Computed values

- AlGa₂ScN₄ in Pmm2: DFT (r2SCAN) average electron effective mass 0.30 m_e
- Sn₂GeSiO₈ in Imm2: mBEEF average electron effective mass 0.26 m_e